When the reaction Ta(NMe2)5 → TaC8H24N4* + C2H6N* (Ta(NMe2)5 = pentakis(dimethylamido)tantalum) on clean (110) facet of Mo (slab cell with a surface area of 1.12 nm²) is calculated with rev-vdW-DF2//r²SCAN+rVV10 (remark: not checked against measurements), the reaction energy (from the separated reactants to the adsorbed products, with the surface annealed) is -3.12 eV. We ran RPBE//rev-vdW-DF2 on the dissociation step *CCCCC → *CCCC + *C on the (0001) facet of Ru (remark: not checked against measurements) and found that its reaction energy (each species adsorbed separately) is -0.19 eV.